{"compound": "rhombohedral AgScO2(11-20) with a hexagonal Re(0001) overlayer, lattice match 4", "method": "r2SCAN+rVV10", "remark": "this method failed a lab check: work of separation", "interfacial work of separation [J/m^2]": 2.13}
{"compound": "hexagonal Ru(0001) with a hexagonal V2AlC(0001) overlayer, lattice match 2", "method": "r2SCAN+rVV10", "interfacial work of separation [J/m^2]": 6.10, "shortest nearest-neighbour distance across the interface [angstrom]": 2.31, "ΔΦ (V2AlC relative to Ru) [eV]": -0.131}
{"compound": "I-42d CuBS2(101) on Ia-3 Lu2O3(110)", "method": "r2SCAN+rVV10", "interfacial work of separation [J/m^2]": 1.44, "shortest nearest-neighbour distance across the interface [angstrom]": 1.33, "interfacial dipole shift [eV]": 2.27}
{"compound": "tetragonal GeO2(100) with a monoclinic SrBi2O4(100) overlayer", "method": "r2SCAN+rVV10", "interfacial work of separation [J/m^2]": 0.336, "shortest nearest-neighbour distance across the interface [angstrom]": 3.19, "interfacial dipole shift [eV]": -0.818}
{"compound": "α-Al(111) with a cubic PrH2(111) overlayer", "method": "r2SCAN+rVV10", "interfacial work of separation [J/m^2]": 1.43, "shortest nearest-neighbour distance across the interface [angstrom]": 1.89, "ΔΦ (PrH2 relative to Al) [eV]": -1.14}
{"compound": "C49 HfGe2(010) with an α-Al(100) overlayer, lattice match 4", "method": "r2SCAN+rVV10", "interfacial work of separation [J/m^2]": 2.32, "shortest nearest-neighbour distance across the interface [angstrom]": 2.75, "ΔΦ (Al relative to HfGe2) [eV]": 0.457}
{"compound": "orthorhombic BiNbO4(100) with a 2H delafossite AgAlO2(11-20) overlayer", "method": "r2SCAN+rVV10", "interfacial work of separation [J/m^2]": 1.41, "shortest nearest-neighbour distance across the interface [angstrom]": 1.85, "interfacial dipole shift [eV]": -0.309}
{"compound": "Cmc21 Ca3Ti2O7(100) on Fm-3m BaO(100)", "method": "r2SCAN+rVV10", "interfacial work of separation [J/m^2]": 1.46, "shortest nearest-neighbour distance across the interface [angstrom]": 2.44, "interfacial dipole shift [eV]": 0.791}